Task: estimate the transition-state theory on r²SCAN+rVV10 result for the reaction Ge2H6(g) → Ge2H5* + H* (dissociative adsorption; Ge2H5 goes to the Ge atom and H to the Si atom) at the two atoms of one dimer (bare Si and bare Ge) on clean Si(001)-2×1 (2.36 nm² cell) (remark: this method missed its lab check on barriers; a barrierless path may exist).
Answer: log10 of the rate of crossing the barrier in s⁻¹ (from the gas at 1 Torr, per free site, 400 °C) 3.7, log10 of the rate of crossing the barrier in s⁻¹ (from the gas at 1 Torr, per free site, 600 °C) 3.2, log10 of the rate of crossing the barrier in s⁻¹ (from the gas at 1 Torr, per free site, 800 °C) 2.9, log10 of the rate of crossing the barrier in s⁻¹ (from the gas at 1 Torr, per free site, 1000 °C) 2.8, log10 of the rate constant of crossing the barrier in s⁻¹ (from the adsorbed state, 400 °C) 9.5 and log10 of the rate constant of crossing the barrier in s⁻¹ (from the adsorbed state, 600 °C) 10.1